Computed values

With TM, we obtain for a v(Ga)^0 center (site 7 of 7) in Ga7P2Sb5 (Cm) (42-atom cell, from the pure elements) (remark: doubtful: it includes the strain energy of another functional's geometry) a defect formation energy of 2.69 eV. With MACE-MPA-0 (machine-learned potential), we obtain for a v(O)^0 center (next to 1 Cu) in Ba2CuO4 (I4/mmm) (35-atom cell, from the pure elements) a defect formation energy of 0.93 eV. Calculations on a v(S)^0 center (site 6 of 7) in ZrMo3S7Te (P3m1) (36-atom cell, from the pure elements) with HSE06+D3(BJ) (remark: doubtful: it includes the strain energy of another functional's geometry) yield a defect formation energy of 4.12 eV. With r2SCAN+rVV10, we obtain for a neutral Hf vacancy (site 2 of 2) in Hf2Zr2NbS10 (P3m1) (45-atom cell, from the pure elements) (remark: doubtful: it includes the strain energy of another functional's geometry) a defect formation energy of 7.83 eV. With r2SCAN, we obtain for a v(Bi)^0 center in Rh2AsBi (P21/c) (32-atom cell, from the pure elements) a defect formation energy of 1.97 eV. With HSE06, we obtain for a v(Pt)^0 center in NbPtPd4 (Cmmm) (36-atom cell, from the pure elements) (remark: doubtful: it includes the strain energy of another functional's geometry) a defect formation energy of 1.93 eV. With PBEsol, we obtain for a neutral Si vacancy in Sc4SiAsS2 (P2/m) (32-atom cell, from the pure elements) a defect formation energy of 1.50 eV. With PBEsol, we obtain for a v(Ag)^0 center in BaAgBiS3 (P21/m) (24-atom cell, from the pure elements) a defect formation energy of 0.82 eV. Calculations on a H(i)^0 center in Ba3Mg2Al7 (C2/m) (36-atom cell, from the pure elements) with r2SCAN yield a defect formation energy of 0.06 eV. With LDA, we obtain for a neutral He interstitial in Na3InP2O8 (C2/m) (42-atom cell, from the pure elements) (remark: doubtful: it includes the strain energy of another functional's geometry) a defect formation energy of 0.41 eV. With MACE-MPA-0 (machine-learned potential), we obtain for a v(Cu)^0 center in Ag2Cu (P4/mmm) (24-atom cell, Ag-rich) a defect formation energy of 0.65 eV. Calculations on a Pd(Sn)^0 center (site 2 of 2) in TiPd12Sn3 (P4/mmm) (32-atom cell, from the pure elements) with PBEsol yield a defect formation energy of 2.09 eV. Calculations on a v(Pd)^0 center (site 2 of 3) in Y4Pd3Ge (Pmm2) (32-atom cell, from the pure elements) with r2SCAN yield a defect formation energy of 2.12 eV. Calculations on a Ga(Ta)^0 center in GaTaO4 (Pnc2) (24-atom cell, from the pure elements) with PBEsol yield a defect formation energy of 7.74 eV. Calculations on a neutral La vacancy (14-fold site) in La5Zn2Sn (I4/mcm) (32-atom cell, from the pure elements) with MS-PBEl (remark: doubtful: it includes the strain energy of another functional's geometry) yield a defect formation energy of 1.70 eV. Calculations on a Br(i)^0 center in WCl3Br (Immm) (30-atom cell, from the pure elements) with HSE06+D3(BJ) (remark: doubtful: it includes the strain energy of another functional's geometry) yield a defect formation energy of 1.13 eV. Calculations on a v(Rb)^0 center (7-fold site) in Rb3RhF6 (P-1) (30-atom cell, from the pure elements) with SevenNet-l3i5+D3(BJ) (machine-learned potential) yield a defect formation energy of 3.37 eV. With HSE06, we obtain for a v(C)^0 center (next to 6 Hf) in Hf5TaC2 (P3m1) (32-atom cell, from the pure elements) (remark: doubtful: it includes the strain energy of another functional's geometry) a defect formation energy of 2.45 eV. Calculations on a Sb(Hf)^0 center in HfSbSe4 (C2/m) (36-atom cell, from the pure elements) with rev-vdW-DF2 (remark: doubtful: it includes the strain energy of another functional's geometry) yield a defect formation energy of 3.93 eV. Calculations on a Pd(Zn)^0 center in ScPdAuZn (F-43m) (32-atom cell, from the pure elements) with LDA (remark: doubtful: it includes the strain energy of another functional's geometry) yield a defect formation energy of -0.04 eV. Calculations on a Cd(Te)^0 center (next to 4 Cd) in Cd3ZnS2Te2 (P3m1) (32-atom cell, from the pure elements) with r2SCAN yield a defect formation energy of 2.91 eV. Calculations on a neutral Se-on-S antisite (site 1 of 3) in Pb2Sn2S3Se (P4mm) (32-atom cell, from the pure elements) with HSE06 (remark: doubtful: it includes the strain energy of another functional's geometry) yield a defect formation energy of -0.13 eV. With PET-MAD-S 1.6 (machine-learned potential), we obtain for an Al(Mo)^0 center in TiMoAl6 (P4/mmm) (32-atom cell, from the pure elements) a defect formation energy of 1.83 eV. Calculations on a v(N)^0 center (site 2 of 6) in W5MoN6 (P3m1) (48-atom cell, from the pure elements) with HSE06 (remark: doubtful: it includes the strain energy of another functional's geometry) yield a defect formation energy of 1.33 eV. Calculations on a neutral V vacancy in Hf4VC5 (I4/mmm) (50-atom cell, from the pure elements) with HSE06 (remark: doubtful: it includes the strain energy of another functional's geometry) yield a defect formation energy of 4.60 eV. With vdW-DF3-opt2, we obtain for a H(i)^0 center in Hf2ZrPd9 (P4/mmm) (24-atom cell, from the pure elements) (remark: doubtful: it includes the strain energy of another functional's geometry) a defect formation energy of 0.69 eV. With r2SCAN, we obtain for a v(Ge)^0 center (next to 3 Pd) in La2PdCuGe2 (P-6m2) (24-atom cell, from the pure elements) (remark: doubtful: the cell's symmetry or starting geometry may have kept it from a lower structure) a defect formation energy of 2.52 eV. With PBEsol, we obtain for a v(N)^0 center (next to 1 In, 3 Sc and 2 Y) in Y2Sc3InN6 (P2/m) (24-atom cell, from the pure elements) a defect formation energy of 2.75 eV. With vdW-DF2, we obtain for a H(i)^0 center in CaCu11Si (P-1) (26-atom cell, from the pure elements) (remark: doubtful: it includes the strain energy of another functional's geometry) a defect formation energy of 0.51 eV. With MACE-MPA-0 (machine-learned potential), we obtain for a Ca(Bi)^0 center (site 1 of 2) in Ca3BiO6 (R-3) (40-atom cell, from the pure elements) a defect formation energy of 1.84 eV. With SevenNet-0 (machine-learned potential), we obtain for a Va(Ti)^0 center in TiV5Sn2 (P-4m2) (32-atom cell, from the pure elements) a defect formation energy of 1.58 eV. With MACE-MPA-0 (machine-learned potential), we obtain for a Se(Ag)^0 center in SrAgCrSe3 (P21/m) (24-atom cell, from the pure elements) a defect formation energy of 1.13 eV.